DFT results

With DFT-r2SCAN, we obtain for CaPd12B4 [Im-3] a color coordinate L* of 79, a color coordinate a* of -1, a b* value of 15 and a metric chroma C*ab of 15.
With DFT-r2SCAN, we obtain for Ge7Ir3Sc [R-3c] a color coordinate L* of 77, a color coordinate a* of 2, a b* value of 1 and a metric chroma C*ab of 2.
Calculations on Al5Zn4 [I4/mmm] with DFT-r2SCAN yield a color coordinate L* of 92, a color coordinate a* of -4, a b* value of -4 and a metric chroma C*ab of 6.
With DFT-r2SCAN, we obtain for BaPd2Ge [Cmcm] a color coordinate L* of 74, a color coordinate a* of 0.00, a b* value of 6 and a metric chroma C*ab of 6.